Simulation summary

[the study of doping limits (r2SCAN+rVV10, against HSE06's band edges)] β-Ga2Se3 (space group Cc): n-type dopability limit below the conduction-band minimum (CBM) = 0.08 eV, p-type Fermi-level pinning energy above the valence-band maximum = -0.08 eV
[the study of doping limits (r2SCAN, against HSE06's band edges)] rhombohedral Ge3SbTe5Tl (space group R3m): n-type dopability limit below the conduction-band minimum (CBM) = 0.71 eV, p-type Fermi-level pinning energy above the valence-band maximum = -0.02 eV, lower of the two doping limits, each measured into the gap from its band edge = -0.02 eV